The (010) surface of Ga4AlAs5 [Cm] (8.1 Å thick film) was studied in HSE06@PBE, where its calculated minimum direct band gap equals 1.974 eV. Experiment gives Al0.2Ga0.8As (alloy, F-43m) a band gap of 1.76 eV (film, low temperature, -400 mV bias, photocurrent onset).